First-principles data

| compound | system | theory | shortest O–Rh interatomic distance [angstrom] | Bader charge qB of the O impurity [e] | Voronoi volume of the O solute [Å³] |
|---|---|---|---|---|---|
| interstitial O at the asymmetric 52.2° grain boundary (3 -4 0)/(2 -11 10) (Σ75) in fcc Rh | site ranked 1 of 164 from the most stable by a learned potential, 0.92 solute atoms per nm² | r2SCAN | 1.99 | -0.87 | 11.7 |